With PBEsol+DMFT at 600 K, paramagnetic, we obtain for Co(BF<sub>4</sub>)F (space group C2/c, monoclinic) (double counting: following, kelvin: 600) a PM-phase electronic gap within DMFT of 6.0 eV, a DMFT long-time local moment along one axis in the paramagnetic state, maximum over sites of 2.9 μB and a largest equal-time local moment ⟨m_z²⟩^(1/2) from dynamical mean-field theory (DMFT) of 2.95 μB.
Calculations on CsCoCrF<sub>6</sub> (space group Imma, orthorhombic) with r2SCAN+U yield a calculated minimum direct energy gap of 2.87 eV.
Calculations on NdMg5Cu2 (space group Cmcm) with r2SCAN meta-GGA yield an atomic volume of 21.2 Å3/atom.
With r2SCAN+U+V (U and V by linear response), we obtain for mercury thiochromite (space group Fd-3m, cubic) (element: Cr) a highest r2SCAN+U+V on-site magnetic moment of 3.08 μB.
With HSE06 hybrid DFT, we obtain for Cs<sub>2</sub>CrF<sub>4</sub> (space group P4/mmm, tetragonal) a calculated minimum direct energy gap of 4.27 eV and a mass density of 3.64 g/cm³.
Calculations on ScHfNi<sub>2</sub> (space group Fm-3m, cubic) with r2SCAN meta-GGA yield a mass density of 9.03 g/cm³, a ΔE vs. competing phases of 54 meV/atom, a cohesive energy (E<sub>coh</sub>) of 5.35 eV per atom and a density of states at the Fermi energy of 0.75 per eV per atom.
Calculations on Y2Hf4O11 (space group P-1) with DFT (PBE) yield an atomic volume of 12.7 Å3/atom.
Calculations on CdHfTeO<sub>6</sub> (space group R3, rhombohedral) with r2SCAN+D3 yield a mass density of 7.45 g/cm³ and a ΔE vs. competing phases of 35 meV/atom.
With DD-r2SCANH with spin-orbit coupling, we obtain for Ba<sub>2</sub>SrPb<sub>2</sub>O<sub>7</sub> (space group Cm, monoclinic) a calculated bandgap energy of 1.96 eV.
With r2SCAN meta-GGA, we obtain for YRh<sub>2</sub>GeSi (space group P4/nmm, tetragonal) an atomic volume of 16.8 Å3/atom.
With r2SCAN meta-GGA, we obtain for YSbO4 (space group P2/c) an atomic volume of 12.6 Å3/atom.
With r2SCAN meta-GGA, we obtain for BaFe<sub>2</sub>S<sub>4</sub> (space group I422, tetragonal) an atomic volume of 24.8 Å3/atom.